## trigonal PdAuCuSn2 intermetallic in P3m1, (11-20)-oriented surface, 8.8 Å film
DFT (r2SCAN) results
surface energy: 0.73 J/m2